LiPt4Si3Sr2 (P-4m2, #115)
functional: r²SCAN
perceptual lightness L*: 76
CIE 1976 a* coordinate: 1
CIELAB b*: 5
CIELAB chroma C*: 5

La3Ag4Ga2 (C2/m)
functional: r²SCAN
perceptual lightness L*: 81
CIE 1976 a* coordinate: -1
CIELAB b*: 11
CIELAB chroma C*: 11

SiSn2Zr6 (P-62m, #189)
functional: r²SCAN
perceptual lightness L*: 74
CIE 1976 a* coordinate: 11
CIELAB b*: 5
CIELAB chroma C*: 13

ScRh2IrB (P4/mmm)
functional: r²SCAN
perceptual lightness L*: 79
CIE 1976 a* coordinate: 0.00
CIELAB b*: -2
CIELAB chroma C*: 2

Ag2BaMg (Pmmn, #59)
functional: r²SCAN
perceptual lightness L*: 86
CIE 1976 a* coordinate: 1
CIELAB b*: 5
CIELAB chroma C*: 5

C2GeTa4 (Cmcm, #63)
functional: r²SCAN
perceptual lightness L*: 79
CIE 1976 a* coordinate: -1
CIELAB b*: 5
CIELAB chroma C*: 5

Zr4GaSn (P4/mcc)
functional: r²SCAN
perceptual lightness L*: 76
CIE 1976 a* coordinate: -1
CIELAB b*: 2
CIELAB chroma C*: 3

AlB (R3m, #160)
functional: r²SCAN
perceptual lightness L*: 92
CIE 1976 a* coordinate: -2
CIELAB b*: 4
CIELAB chroma C*: 4

B4LuNi (Pbam, #55)
functional: r²SCAN
perceptual lightness L*: 69
CIE 1976 a* coordinate: 4
CIELAB b*: 1
CIELAB chroma C*: 4

Ca2CuPt4Si3 (P-4m2, #115)
functional: r²SCAN
perceptual lightness L*: 79
CIE 1976 a* coordinate: -1
CIELAB b*: 8
CIELAB chroma C*: 8

Y5GaSe5 (C2/m)
functional: r2SCAN+rVV10
perceptual lightness L*: 56
CIE 1976 a* coordinate: 1
CIELAB b*: -4
CIELAB chroma C*: 4

Ag6Ca2Sr (P6/mmm, #191)
functional: r²SCAN
perceptual lightness L*: 86
CIE 1976 a* coordinate: -2
CIELAB b*: -1
CIELAB chroma C*: 2